DFT results

CdTiN<sub>2</sub> (space group I-42d, #122) by DFT-r2SCAN -> θ<sub>D</sub>^el 413.1 K
Tl<sub>2</sub>MnSnTe<sub>4</sub> (space group I-42m, #121) by DFT-r2SCAN -> θ<sub>D</sub>^el 139.6 K
CsKGe<sub>2</sub>H<sub>6</sub> (space group Pm, #6) by DFT-HSE06 -> θ<sub>D</sub>^el 174.3 K
TaPd<sub>2</sub>Au (space group I4/mmm, #139) by DFT-PBEsol -> θ<sub>D</sub>^el 311.9 K
Au<sub>3</sub>VS<sub>3</sub>Te (space group R3m, #160) by DFT-r2SCAN -> θ<sub>D</sub>^el 168.5 K
γ-PbGe<sub>4</sub>O<sub>9</sub> by HSE12s -> θ<sub>D</sub>^el 427.4 K
TiNbAl<sub>6</sub> (space group Cmmm, #65) by DFT-PBEsol -> θ<sub>D</sub>^el 660.6 K
RuCu<sub>2</sub> (space group Cmcm, #63) by DFT-PBEsol -> θ<sub>D</sub>^el 357.5 K